DFT results

When a neutral cobalt vacancy defect (Vac_Co) in CoNiSi in Pnma is calculated with DFT (r2SCAN), the net moment change per monovacancy (ΔM_vac) is 1.76 μ_B.

We ran r²SCAN+rVV10 on lanthanum formate (La(HCO₂)₃) in R3m and found that its bulk modulus K is 80 GPa.

When the (021) surface of Hf2Ni6Pt in C2/m (no spin) is calculated with DFT (r2SCAN), the electron work function is 4.19 eV.

When Li₃BiBr₆ in C2 is calculated with DFT (r2SCAN), the bulk modulus K is 16 GPa.

We ran DFT (r2SCAN) on BaSr₂Ca₂F₁₀ in I4/mmm and found that its total magnetic moment per atom is 0.00 μB/atom.

We ran DFT (r2SCAN) on the (11-1) surface of Ca₂MgAsN in P2₁/m and found that its ionisation energy is 3.23 eV.

When MgScAlO₄ in C2/m is calculated with the study of doping limits (r²SCAN, against HSE06's band edges), the lowest Fermi level attainable by p-type doping, referenced to the VBM is 2.05 eV and the n-type doping limit below the conduction band minimum is 1.19 eV.

We ran DFT (r2SCAN) on the (110) surface of orthorhombic manganese orthovanadate and found that its H₂O adsorption energy at a metal or metalloid cation site is -1.17 eV, its CO adsorption energy at a metal or metalloid cation site is -0.52 eV and its cation-site adsorption energy of CO relative to that of H₂O is 0.66 eV.

When Mg₂PtAl in P6₃/mmc is calculated with DFT (r2SCAN), the formation energy per atom is -0.76 eV/atom.

When Mg2(BO3)F in Pnma is calculated with hybrid DFT (HSE06), the calculated direct band gap is 6.62 eV.

When the (112) surface of MnAl3 in I4/mmm is calculated with RPBE, the E_ads(C) from RPBE is 3.05 eV.

When Mg₃CdSe₄ in C2/m is calculated with r²SCAN+rVV10, the V/N is 20.9 Å3/atom.